SiHCl₃ on fluorinated r-TiO₂(110) with terminal and bridging F densities of 5.2 and 5.2 nm⁻², coverage 0.87 per nm², reacted: split into SiCl3 (on O) and H (on O), 1 Si-H bond opened | RPBE-D3//r2SCAN+rVV10 (remark: not checked against measurements; electrons probably enter the slab's conduction band, so it's sensitive to the cell and method; depends on the slab's thickness; the surface is metastable, as it has a lower form; other products may be lower) | reactive adsorption energy relative to the gas-phase molecule (negative = exothermic) -1.60 eV
AsH₃ + clean bixbyite In₂O₃(111) system, coverage 0.56 per nm², reacted: split into AsH2 (on O) and H (on O), 1 As-H bond opened | r2SCAN+rVV10 (remark: not checked against measurements; electrons probably enter the slab's conduction band, so it's sensitive to the cell and method; other products may be lower) | reactive adsorption energy relative to the gas-phase molecule (negative = exothermic) -1.58 eV
SiH2Cl2 adsorbed on bare Si(111), with adatoms and rest atoms (2×2), coverage 0.65 per nm², reacted: split into SiH2Cl (on Si) and Cl (on Si), 1 Si-Cl bond opened | r2SCAN+rVV10 (remark: this method missed its lab check; other products may be lower) | reactive adsorption energy relative to the gas-phase molecule (negative = exothermic) -2.10 eV
adsorbed CF₂ on the hydroxylated (001) surface of monoclinic ZrO₂, with 7.5 bridging OH groups per nm², coverage 0.93 per nm², reacted: split into CF (on O and Zr) and F (on Zr), 1 C-F bond opened | HSE06-D3//r2SCAN+rVV10 (remark: not checked against measurements; other products may be lower) | reactive adsorption energy relative to the gas-phase molecule (negative = exothermic) -2.78 eV
SiH₂I₂ on clean AlN(101̄0), coverage 1.08 per nm², reacted: split into SiH2I (on Al and N) and I (on Al), 1 I-Si bond opened | HSE06-D3//r2SCAN+rVV10 (remark: not checked against measurements; other products may be lower) | reactive adsorption energy relative to the gas-phase molecule (negative = exothermic) -4.44 eV
B₂H₆ adsorbed on bare hexagonal La₂O₃(0001), coverage 0.83 per nm², reacted: 1 of its B on 1 O, 3 of its H on 1 La, 1 of its B on 1 La, rearranged, and in the adsorbate 1 B-H bond opened | HSE06-D3//r2SCAN+rVV10 (remark: not checked against measurements; other products may be lower) | reactive adsorption energy relative to the gas-phase molecule (negative = exothermic) -1.99 eV
EtSH adsorbed on α-cristobalite SiO2(101) with 4.9 OCH3 per nm², coverage 0.61 per nm², reacted: split into C3H8S (with CH3 from the surface, unbound) and H (on O), 1 S-H bond opened | HSE06-D3//r2SCAN+rVV10 (remark: not checked against measurements; other products may be lower) | reactive adsorption energy relative to the gas-phase molecule (negative = exothermic) -1.13 eV
adsorbed CF₂ on fluorinated bixbyite-phase Y₂O₃(111) with an F density of 9.3 nm⁻², coverage 0.52 per nm², reacted: split into CF (on O and Y) and F (on Y), 1 C-F bond opened | r2SCAN+rVV10 (remark: not checked against measurements; one of several forms of this termination; other products may be lower) | reactive adsorption energy relative to the gas-phase molecule (negative = exothermic) -2.39 eV
Si₂Cl₆ on clean GaAs(110), coverage 0.74 per nm², reacted: split into Si2Cl5 (on As) and Cl (on Ga), 1 Si-Cl bond opened | HSE06-D3//r2SCAN+rVV10 (remark: the same calculation in r2SCAN+rVV10 missed its lab check; other products may be lower) | reactive adsorption energy relative to the gas-phase molecule (negative = exothermic) -1.89 eV
SiH₂Cl₂ on unterminated Ge(111)-(2×2) adatom/rest-atom surface, coverage 0.60 per nm², reacted: split into SiH2Cl (on Ge) and Cl (on Ge), 1 Si-Cl bond opened | r2SCAN+rVV10 (remark: this method missed its lab check; other products may be lower) | reactive adsorption energy relative to the gas-phase molecule (negative = exothermic) -1.15 eV
SiMe3(NMe2) adsorbed on bare amorphous Al2O3, coverage 0.90 per nm², reacted: split into SiC4H12N (on Al and O) and CH3 (on Al), 1 Si-C bond opened | ωB97M-V//r2SCAN+rVV10 (remark: not checked against measurements; one small patch, and a learned potential made the glass; other products may be lower) | reactive adsorption energy relative to the gas-phase molecule (negative = exothermic) -2.65 eV
trisilylamine adsorbed on hydroxylated wurtzite ZnO(0001), with 5.6 bridging OH per nm², coverage 0.92 per nm², reacted: split into Si3NH8 (on O and Zn) and H (on Zn), 2 Si-H bonds opened and 1 Si-H bond formed | r2SCAN+rVV10 (remark: not checked against measurements; the slab has an unscreened polarization field; other products may be lower) | reactive adsorption energy relative to the gas-phase molecule (negative = exothermic) -2.57 eV
HBr on an a-Ta₂O₅ surface with an OH density of 4.7 nm⁻², coverage 0.79 per nm², reacted: split into Br (on Ta) and H (on O), 1 Br-H bond opened | HSE06-D3//r2SCAN+rVV10 (remark: not checked against measurements; one small patch, and a learned potential made the glass; the surface is metastable, as it has a lower form; other products may be lower) | reactive adsorption energy relative to the gas-phase molecule (negative = exothermic) -1.52 eV
Ta(NMe2)5 adsorbed on bare GaN(10-10), coverage 0.55 per nm², reacted: split into TaC8H24N4 (on Ga and N) and C2H6N (on Ga), 1 Ta-N bond opened | HSE06-D3//r2SCAN+rVV10 (remark: not checked against measurements; other products may be lower) | reactive adsorption energy relative to the gas-phase molecule (negative = exothermic) -2.95 eV
ClF₃/aminated m-HfO₂(001) (3.8 μ-NH₂ and 3.8 μ-OH per nm²), coverage 0.95 per nm², reacted: split into FCl (unbound) and 2 × F (on Hf), 2 Cl-F bonds opened | r2SCAN+rVV10 (remark: not checked against measurements; the surface is metastable, as it has a lower form; other products may be lower) | reactive adsorption energy relative to the gas-phase molecule (negative = exothermic) -3.72 eV
SiHCl₃ on clean Cu(100), coverage 0.99 per nm², reacted: split into SiHCl2 (on Cu) and Cl (on Cu), 1 Si-Cl bond opened | vdW-DF2 (remark: the same calculation in r2SCAN+rVV10 missed its lab check; other products may be lower) | reactive adsorption energy relative to the gas-phase molecule (negative = exothermic) -0.59 eV
Zr(NMe2)4 adsorbed on fluorinated rutile SnO2(110), with 4.7 terminal F and 4.7 bridging F per nm², coverage 0.78 per nm², reacted: its Zr on 2 F, rearranged, and in the adsorbate 1 N-N bond formed | r2SCAN+rVV10 (remark: not checked against measurements; electrons probably enter the slab's conduction band, so it's sensitive to the cell and method; depends on the slab's thickness; other products may be lower) | reactive adsorption energy relative to the gas-phase molecule (negative = exothermic) -3.43 eV
Zn(CH2CH3)2 on a clean GaP(110) slab, coverage 0.80 per nm², reacted: split into ZnC2H5 (on P) and C2H5 (on Ga), 1 Zn-C bond opened | RPBE-D3//r2SCAN+rVV10 (remark: the same calculation in r2SCAN+rVV10 missed its lab check; other products may be lower) | reactive adsorption energy relative to the gas-phase molecule (negative = exothermic) -1.63 eV
XeF2 adsorbed on bare Al(111), coverage 0.91 per nm², reacted: split into Xe (unbound) and 2 × F (on Al), 2 Xe-F bonds opened | vdW-DF2 (remark: the same calculation in r2SCAN+rVV10 missed its lab check) | reactive adsorption energy relative to the gas-phase molecule (negative = exothermic) -7.48 eV
SiMe3Cl adsorbed on TiN(111), with a full layer of F in the places of the next N, coverage 1.08 per nm², reacted: split into SiC3H9F (with F from the surface, unbound) and Cl (on Ti), 1 Si-Cl bond opened | vdW-DF2 (remark: not checked against measurements; an idealized termination; other products may be lower) | reactive adsorption energy relative to the gas-phase molecule (negative = exothermic) -0.81 eV
AsH₃ adsorbed on a bare Si₀.₅Ge₀.₅(100) slab, p(2×2), dimers buckled, coverage 0.82 per nm², reacted: split into AsH2 (on Si) and H (on Si), 1 As-H bond opened | rev-vdW-DF2//r2SCAN+rVV10 (remark: the same calculation in r2SCAN+rVV10 missed its lab check; one random arrangement of the alloy; other products may be lower) | reactive adsorption energy relative to the gas-phase molecule (negative = exothermic) -1.66 eV
SiHCl₃ on clean Ta(110), coverage 0.81 per nm², reacted: split into SiCl (on Ta), H (on Ta) and 2 × Cl (on Ta), 1 Si-H and 2 Si-Cl bonds opened | r2SCAN+rVV10 (remark: this method missed its lab check; other products may be lower) | reactive adsorption energy relative to the gas-phase molecule (negative = exothermic) -6.69 eV
adsorption of CO₂ on Ta-terminated θ-TaN(0001) (bare), coverage 1.12 per nm², reacted: split into O (on Ta) and CO (on Ta), 1 C-O bond opened | rev-vdW-DF2 (remark: the same calculation in r2SCAN+rVV10 missed its lab check; the surface is metastable, as it has a lower form; other products may be lower) | reactive adsorption energy relative to the gas-phase molecule (negative = exothermic) -5.20 eV
DMATMS/Ru(101̄0) adsorption system with a bare substrate surface, coverage 1.09 per nm², reacted: split into SiC4H12N (on Ru) and CH3 (on Ru), 1 Si-C bond opened | vdW-DF2 (remark: the same calculation in r2SCAN+rVV10 missed its lab check; other products may be lower) | reactive adsorption energy relative to the gas-phase molecule (negative = exothermic) -1.52 eV